Calculated properties

Q: What does r2SCAN on HSE06 geometries give for Al on Ga's site next to Ca on Ga's site in wurtzite GaN (P63mc) (charge +1, spin 1, about C1 symmetry, nucleus: N with 3 Ga at 1.96 to 1.98 Å and 1 Ca at 2.26 Å, 3.84 Å from the atom with the most spin) (remark: in a test radical the isotropic part was over 25% off the all-electron value)?
A: The ¹⁴N Fermi contact hyperfine constant is 18.0 MHz and the ¹⁴N anisotropic hyperfine constant b (A∥ = a + 2b) is 13.3 MHz.

Task: estimate the PBEsol on HSE06 geometries result for a pair made of C on the Si site and Ge on the Si site in β-Si$_3$N$_4$ (charge -1, spin 1/2, about C1 symmetry, nucleus: N with 2 Si at 1.63 Å, 2.45 Å from the atom with the most spin).
Answer: ¹⁴N Fermi contact hyperfine constant 16.1 MHz, ¹⁴N anisotropic hyperfine constant b (A∥ = a + 2b) 1.53 MHz, quadrupolar coupling constant C$_Q$ for nitrogen-14 0.72 MHz and atomic spin population (Voronoi partitioning) 0.038 electrons

Q: What does hybrid DFT (HSE06) give for a pair made of Sc on the Al site and the N self-interstitial in 2H-AlN (charge 0, spin 1/2, about Cs symmetry, nucleus: N with 1 N at 1.34 Å, 2 Al at 1.81 to 2.03 Å and 1 Sc at 2.08 Å, part of the defect and with the most spin, mean of 2 alike)?
A: The ¹⁴N Fermi contact hyperfine constant is 16.9 MHz, the ¹⁴N anisotropic hyperfine constant b (A∥ = a + 2b) is 22.0 MHz, the quadrupolar coupling constant C$_Q$ for nitrogen-14 is -4.15 MHz, the quadrupolar asymmetry parameter η$_Q$ is 0.30, the atomic spin population (Voronoi partitioning) is 0.406 electrons and the atomic s spin population ρ$_s$ (PAW sphere) is 0.011 electrons.

Q: What does PBEsol on HSE06 geometries give for a pair made of Si on the B site and a vacancy on the B sublattice in h-BN (at the measured lattice, charge -1, spin 1/2, about C1 symmetry, nucleus: N with 2 B at 1.39 Å, 2.61 Å from the atom with the most spin)?
A: The ¹⁴N Fermi contact hyperfine constant is 71.5 MHz, the ¹⁴N anisotropic hyperfine constant b (A∥ = a + 2b) is 14.9 MHz, the quadrupolar coupling constant C$_Q$ for nitrogen-14 is 0.91 MHz and the atomic spin population (Voronoi partitioning) is 0.316 electrons.